Calculated properties

shorted metal/AlN/metal structure ((0001)-oriented wurtzite film, Co(0001) electrodes), 8 cation planes thick, hcp Co strained to fit the film, abrupt single-domain model, at the interface that the polarization points toward by r²SCAN+rVV10 (remark: not checked against measurements; an electrode reconstructed) → N_contacts/A for Al(film)–Co(electrode) 29.2 per nm², shortest distance from a film aluminum atom to an electrode cobalt atom 2.48 Å, average length of interfacial contacts between Al atoms of the film and Co atoms of the electrode 2.74 Å